| compound | symmetry | functional | result | expt. |
|---|---|---|---|---|
| La2Bi4O9 | C2 | r²SCAN+rVV10 | theoretical density 8.40 g/cm³; energy above the lowest-energy combination of other phases 48 meV/atom; atomization energy per atom 5.10 eV atom⁻¹ | - |
| CrYO₄F | C2/m | r²SCAN+U | theoretical density 3.56 g/cm³; energy above the lowest-energy combination of other phases 4 meV/atom | - |
| PrGeH | Cmcm | DFT-r2SCAN | theoretical density 6.68 g/cm³; energy above the lowest-energy combination of other phases -85 meV/atom; density of states at the Fermi energy 0.16 per eV per atom | - |
| Fe5Co24 | I-43m | DFT-r2SCAN | theoretical density 8.80 g/cm³; energy above the lowest-energy combination of other phases 61 meV/atom; atomization energy per atom 4.73 eV atom⁻¹; density of states at the Fermi energy 0.93 per eV per atom | - |
| Ba6Rh2Ag | C2/m | DFT-r2SCAN | theoretical density 4.61 g/cm³; energy above the lowest-energy combination of other phases 12 meV/atom; atomization energy per atom 3.11 eV atom⁻¹; density of states at the Fermi energy 0.52 per eV per atom | - |
| SnMnF₆ | R3̄ | r²SCAN+U | theoretical density 4.13 g/cm³; energy above the lowest-energy combination of other phases -93 meV/atom | density 3.99 g/cm³ (LiSbF6 type, from X-ray cell) |
| PtSO₄ | C2/c | DFT-r2SCAN | theoretical density 5.64 g/cm³; energy above the lowest-energy combination of other phases 25 meV/atom; atomization energy per atom 4.29 eV atom⁻¹ | - |
| Rh₃Te₈ | R3̄ | DFT-r2SCAN | theoretical density 8.02 g/cm³; energy above the lowest-energy combination of other phases -10 meV/atom; atomization energy per atom 3.53 eV atom⁻¹; density of states at the Fermi energy 0.29 per eV per atom | - |